Calculated properties

formula	symmetry	system	theory	remark	result
monoclinic RuCoGeSi	P21, No. 4	(100) facet, 9.2 Å slab	r²SCAN	-	density of states N(E) averaged over approximately E_F ± 0.2 eV 0.490 states/eV per atom; spin polarization ratio near the Fermi energy -2.58 %; maximum local spin moment 0.726 μB
tetragonal Ti2AgCu	P4mm, No. 99	(110) facet, 4.5 Å slab	LDA	-	density of states N(E) averaged over approximately E_F ± 0.2 eV 1.307 states/eV per atom
tetragonal WSi2	I4/mmm	(001) surface, 11.8 Å film	GGA-PBEsol	-	density of states N(E) averaged over approximately E_F ± 0.2 eV 0.531 states/eV per atom
Sb	-	(0001) film, about 11 Å thick, with As for the outermost Sb	WC	doubtful	density of states N(E) averaged over approximately E_F ± 0.2 eV 0.165 states/eV per atom
MnAs	Pnma	(100) surface, 8.1 Å film	GGA-PBE	-	density of states N(E) averaged over approximately E_F ± 0.2 eV 0.614 states/eV per atom; spin polarization ratio near the Fermi energy -17.50 %; maximum local spin moment 3.193 μB
orthorhombic PdNiSi2	Pmn21, No. 31	(010) facet, 10.7 Å slab	GGA-PBE	-	density of states N(E) averaged over approximately E_F ± 0.2 eV 0.342 states/eV per atom
B2 HfRu	Pm-3m, No. 221	-	vdW-DF-cx	-	density of states N(E) averaged over approximately E_F ± 0.2 eV 0.233 states/eV per atom; avg. Fermi velocity v_F 7.148 10⁵ m/s
hexagonal TiReSi	P-62m, No. 189	(10-10) facet, 7.8 Å slab	GGA-PBE	-	density of states N(E) averaged over approximately E_F ± 0.2 eV 0.761 states/eV per atom
RhPd2	-	thin film exposing the (0001) face, ~14 Å thick ({111} of the parent cubic lattice), outermost Pd replaced by Cu	r2SCAN+rVV10	-	density of states N(E) averaged over approximately E_F ± 0.2 eV 1.002 states/eV per atom; spin polarization ratio near the Fermi energy -43.16 %; maximum local spin moment 0.825 μB
tetragonal Al2MnCu	P4/mmm, No. 123	(110) facet, 4.0 Å slab	GGA-PBE	-	density of states N(E) averaged over approximately E_F ± 0.2 eV 0.517 states/eV per atom; spin polarization ratio near the Fermi energy -44.72 %; maximum local spin moment 3.211 μB
hexagonal Ti2CS	P63/mmc, No. 194	(11-20) facet, 6.3 Å slab	r²SCAN	-	density of states N(E) averaged over approximately E_F ± 0.2 eV 0.469 states/eV per atom
PrCuO2	R-3m	(11-20) surface, 3.7 Å film	GGA-PBE	-	density of states N(E) averaged over approximately E_F ± 0.2 eV 1.024 states/eV per atom; spin polarization ratio near the Fermi energy 100 %; maximum local spin moment 1.876 μB